Simulation summary

At the r2SCAN+rVV10 level, K<sub>6</sub>MgTa<sub>2</sub>(PO<sub>4</sub>)<sub>6</sub> (P3, No. 143) shows a magnetic moment per atom of 0.00 μB per atom. According to r2SCAN, the BaCuSb (10-10) surface (P6<sub>3</sub>/mmc, No. 194) has a surface energy per unit area of 0.61 J m-2. According to HSE06, Sn<sub>4</sub>NbO<sub>6</sub> (P2<sub>1</sub>2<sub>1</sub>2, No. 18) has a theoretical band gap of 1.81 eV. At the r2SCAN level, NiPt3Si2 (P-4m2) shows an enthalpy of formation of -0.63 eV atom⁻¹. According to RPA on RPBE's orbitals, for r2SCAN+rVV10's lowest face, SrHfAs<sub>2</sub> (R-3m, No. 166) has a γ<sub>RPA</sub> of 0.69 J m-2. At the r2SCAN+rVV10 level, the Cs<sub>2</sub>Sc<sub>3</sub>O<sub>2</sub>N<sub>2</sub> (001) surface (P2<sub>1</sub>/m, No. 11) shows a surface energy per unit area of 0.07 J m-2. According to r2SCAN, La<sub>2</sub>Ti<sub>2</sub>Si<sub>2</sub>O<sub>11</sub> (P2<sub>1</sub>/c, No. 14) has a shear modulus G of 44 GPa and a modulus of elasticity in tension of 117 GPa. At the r2SCAN+rVV10 level, hexagonal Ta3CsTe3 (P63/m) shows an enthalpy of formation of -0.50 eV atom⁻¹. At the r2SCAN level, Zn<sub>3</sub>Be<sub>4</sub>O<sub>7</sub> (P2<sub>1</sub>, No. 4) shows a bulk modulus B<sub>0</sub> of 188 GPa. According to r2SCAN, PaPtAl (F-43m) has a magnetic moment per atom of 0.00 μB per atom. According to r2SCAN, the ordered Ti<sub>3</sub>Ge<sub>0.5</sub>Si<sub>0.5</sub> (110) surface (P-4, No. 81) has a surface energy per unit area of 1.83 J m-2. According to HSE06, LiZn<sub>2</sub>VMoO<sub>8</sub> (R3, No. 146) has a theoretical band gap of 4.69 eV. According to r2SCAN, the Ba<sub>3</sub>SnGe<sub>3</sub>Se (011) surface (Pnma, No. 62) (remark: perhaps lowered by a distortion) has a surface energy per unit area of 0.49 J m-2. According to rev-vdW-DF2, Sr<sub>3</sub>Ir (Cmcm, No. 63) has a D<sub>calc</sub> of 5.38 g cm⁻³, an energy above the convex hull of competing phases of 3 meV per atom and an electronic density of states at the Fermi level N(E<sub>F</sub>) of 0.62 per eV per atom. According to HSE06, MgSn<sub>2</sub>S<sub>3</sub> (Pnma, No. 62) has a theoretical direct band gap of 2.13 eV, a theoretical energy gap including spin-orbit interaction of 2.06 eV, a D<sub>calc</sub> of 3.79 g cm⁻³ and an energy above the convex hull of competing phases of 111 meV per atom. At the r2SCAN level, Ag<sub>3</sub>Ge<sub>5</sub>As<sub>6</sub> (I-43m, No. 217) shows a D<sub>calc</sub> of 6.12 g cm⁻³ and a cohesive energy (E<sub>coh</sub>) of 3.26 eV atom⁻¹. According to r2SCAN, the Ti<sub>9</sub>O<sub>4</sub>N<sub>7</sub> (0001) surface (P-3m1, No. 164) has a surface energy per unit area of 0.04 J m-2. According to r2SCAN, KLaFe4Co2 (Amm2) has a volume of 18.7 Å³/atom. At the r2SCAN+DMFT at 600 K with a fixed double counting level, Hf<sub>2</sub>FeCo<sub>5</sub>B<sub>2</sub> (P4/mbm, No. 127) (double counting: fixed, kelvin: 600) shows a minimum of the magnetic-ion character at the VBM and at the CBM (DMFT, 0 if gapless or if the gap is set by a wide band) of 0.00 %. At the r2SCAN level, Ca<sub>6</sub>Cd<sub>2</sub>As<sub>2</sub>S<sub>5</sub> (R-3m, No. 166) shows an enthalpy of formation of -1.85 eV atom⁻¹. According to PBEsol, WMn<sub>2</sub>Be (Fm-3m, No. 225) has a volume of 11.4 Å³/atom. At the r2SCAN level, BaAl2ZrO6 (C2/c) shows an enthalpy of formation of -3.42 eV atom⁻¹. According to r2SCAN+rVV10, La<sub>2</sub>Bi (I4/mmm, No. 139) has a largest atomic magnetic moment of 0.24 Bohr magnetons, a magnetisation μ<sub>0M</sub> of 0.11 T, a magnitude of the spin polarization at the Fermi level of 15 % and an energy gain of the FM state over the most stable alternative spin configuration of 4.3 meV per magnetic atom. According to r2SCAN+rVV10, TaSe<sub>2</sub> (P-62c, No. 190) has an enthalpy of formation of -0.92 eV atom⁻¹. According to r2SCAN, LuAg<sub>4</sub>Sc<sub>3</sub>S<sub>8</sub> (Pm, No. 6) has a magnetic moment per atom of 0.00 μB per atom. At the an optimally tuned hybrid (PBE-based) level, ordered MgIn<sub>0.2</sub>Al<sub>1.8</sub>Te<sub>4</sub> (I-4, No. 82) shows a tuned amount of Fock exchange in the short range of 35.4 % and a spread Ω of the Wannier function used in the optimal tuning of 3.01 Å². At the r2SCAN level, Pb2HfO6 (P42/mnm) shows a volume of 13.6 Å³/atom. At the r2SCAN level, CsK<sub>6</sub>Lu<sub>7</sub>Hf<sub>5</sub>O<sub>24</sub> (P1, No. 1) shows a magnetic moment per atom of 0.00 μB per atom. At the r2SCAN level, Mn<sub>40</sub>Fe<sub>15</sub>P (P1, No. 1) shows a D<sub>calc</sub> of 6.75 g cm⁻³, an energy above the convex hull of competing phases of 100 meV per atom, a cohesive energy (E<sub>coh</sub>) of 3.55 eV atom⁻¹ and an electronic density of states at the Fermi level N(E<sub>F</sub>) of 0.67 per eV per atom. According to r2SCAN, antiperovskite Mg3AsN (Pm-3m) has a volume of 14.9 Å³/atom. At the an optimally tuned hybrid (PBE-based) level, CuPS3 (P42/mnm) shows a tuned amount of Fock exchange in the short range of 24.9 % and a spread Ω of the Wannier function used in the optimal tuning of 0.79 Å². At the r2SCAN+rVV10 level, CdAl<sub>2</sub>SiAs<sub>4</sub> (I-42m, No. 121) shows an enthalpy of formation of -0.39 eV atom⁻¹.